In2Ga2BAs5 (space group R3m, #160) ((0001) plane strained biaxially by -4.5%) was studied in r2SCAN, where its unit-cell parameter a equals 3.841 Å, its lattice constant c equals 50.90 Å, its density equals 5.780 g/cc, its mean NN distance equals 2.345 Å, its shortest As nearest-neighbour distance equals 2.055 Å and its maximum distance from As to its first-shell neighbors equals 2.627 Å. Sc8AsPBi6 (space group Immm) (-0.5% biaxial strain in the (100) plane) was studied in r2SCAN, where its unit-cell parameter a equals 8.272 Å, its unit-cell edge length b equals 8.302 Å, its lattice constant c equals 11.67 Å, its density equals 7.126 g/cc, its mean NN distance equals 2.849 Å and its shortest Bi nearest-neighbour distance equals 2.923 Å. Within PBEsol, YCr2Si2 (yttrium chromium silicide) (space group I4/mmm, #139) ((001) plane strained biaxially by +1%) is found to have a unit-cell parameter a of 3.898 Å, a lattice constant c of 10.49 Å, a density of 5.191 g/cc, a mean NN distance of 2.527 Å, a shortest Cr nearest-neighbour distance of 2.406 Å and a maximum distance from Cr to its first-shell neighbors of 2.406 Å. Within HSE06, MgLa2SiO6 (space group R-3) is found to have a unit-cell parameter a of 5.390 Å, a lattice constant c of 13.09 Å, a density of 6.446 g/cc, a mean NN distance of 1.953 Å, a shortest La nearest-neighbour distance of 2.474 Å and a maximum distance from La to its first-shell neighbors of 2.921 Å. Within HSE06, CdHgZn2Te4 (cadmium mercury zinc telluride) (space group Pm, #6) ((001) plane strained biaxially by -2.4%) is found to have a unit-cell parameter a of 7.217 Å, a unit-cell edge length b of 4.371 Å, a lattice constant c of 7.923 Å, a density of 6.340 g/cc, a mean NN distance of 2.681 Å and a shortest Te nearest-neighbour distance of 2.631 Å. Within PBEsol, the Nb-Co compound NbCo2 (space group P63/mmc, #194) (-1% uniaxial deformation along [0001]) is found to have a unit-cell parameter a of 4.726 Å, a lattice constant c of 7.574 Å, a density of 9.556 g/cc, a mean NN distance of 2.470 Å, a shortest Co nearest-neighbour distance of 2.334 Å and a maximum distance from Co to its first-shell neighbors of 2.392 Å. Within r2SCAN, Ir3RuO8 (iridium ruthenium oxide) (space group Immm, #71) (+1% uniaxial deformation along [100]) is found to have a unit-cell parameter a of 6.360 Å, a unit-cell edge length b of 6.322 Å, a lattice constant c of 6.322 Å, a density of 10.53 g/cc, a mean NN distance of 1.953 Å and a shortest Ru nearest-neighbour distance of 1.947 Å. Fr2ZnCdAs2 (francium zinc cadmium arsenide) (space group P-6m2, #187) ((0001) plane strained biaxially by +1%) was studied in r2SCAN, where its unit-cell parameter a equals 4.486 Å, its lattice constant c equals 12.01 Å, its density equals 6.141 g/cc, its mean NN distance equals 3.039 Å, its shortest Fr nearest-neighbour distance equals 3.936 Å and its maximum distance from Fr to its first-shell neighbors equals 4.486 Å.